According to optB88-vdW//rev-vdW-DF2, the reaction Mo(EtCp)* → Mo(cyclo[C(CHCH3)CHCHCHCH])* + H* on Mo(110) (remark: this method puts whole depositions too far uphill) has a reaction energy for separately adsorbed reactants and products of -0.54 eV.
According to rev-vdW-DF2, the reaction Ru(cymene)(chd)* → Ru(cymene)* + chd* on Ru(10-15) (chd: 1,3-cyclohexadiene, cymene: p-cymene) (remark: this method puts whole depositions too far uphill) has a reaction energy for separately adsorbed reactants and products of -0.77 eV.